Computed values

compound & case & method & remark & result \\
\hline
reaction Si2* → 2 Si* on Si-terminated TaSi2(10-12) & - & optB88-vdW//rev-vdW-DF2 & the same calculation in rev-vdW-DF2 missed its lab check; the surface itself rearranges; the saddle has no imaginary mode on a rigid slab & E$_{TS}$ − E$_{IS}$, with the adsorbed reactant as initial state 0.73 eV \\
W(110) (clean surface) & O atom (in C2H4O; bonded to H and C, and to W of the surface) of reacted acetic acid (split into C2H4O (on W) and O (on W)), coverage 0.88 × 10¹⁴ cm⁻² & r²SCAN on r²SCAN+rVV10 geometries & other products may be lower & Bader atomic charge q(O) in the electronic ground state -1.18 e; Bader charge of O with the core hole (hole charge included) -0.83 e; Bader electrons gained by the adsorbate upon core-hole creation (overestimates the charge transfer) 0.69 \\
F on O's site in amorphous In-Ga-Zn oxide (In:Ga:Zn = 1:4:1) & charge +1, as a fluoride ion, with F bonded to Ga at 2.04 Å, Ga at 2.06 Å, Zn at 2.38 Å & r²SCAN & a learned potential made the glass & harmonic frequency of the defect's highest localized mode with the host clamped 374 cm^-1; AIM charge q(F) of that atom -0.81 e \\
surface reaction SiCl* + H* → HCl* + Si* on the Rh(111) surface & - & harmonic transition-state theory on optB88-vdW//rev-vdW-DF2 & the same calculation in rev-vdW-DF2 missed its lab check on barriers; only an estimate, as no saddle converged & log10 of the forward rate constant in s⁻¹ at 200 °C, per site at unit coverages -3.1; log10 of the forward rate constant in s⁻¹ at 300 °C, per site at unit coverages -0.1; log10 of the forward rate constant in s⁻¹ at 400 °C, per site at unit coverages 2.0; log10 of the backward rate constant in site⁻¹ s⁻¹ at 300 °C and unit coverages 11.9 \\